Computed values

Compound & Space group & Method & Result \\
\hline
Sc3AsS2 & Immm & r²SCAN+rVV10 & crystal density 4.10 g/cm³; energy relative to the most stable decomposition products 6 meV per atom; cohesive energy (E_coh) 5.63 eV/atom; total density of states (TDOS) at EF 0.45 per eV per atom \\
La₂ZnBi₄ & P4̄m2 & r²SCAN+rVV10 & atomic volume 30 Å^3/atom \\
LaIrO₃ & Pnma & r²SCANh & net spin moment 0.0 μ_B/atom \\
ordered MgSe₀.₈₇₅S₀.₁₂₅ & F4̄3m & r2SCAN meta-GGA & crystal density 3.13 g/cm³; energy relative to the most stable decomposition products 12 meV per atom; cohesive energy (E_coh) 3.63 eV/atom \\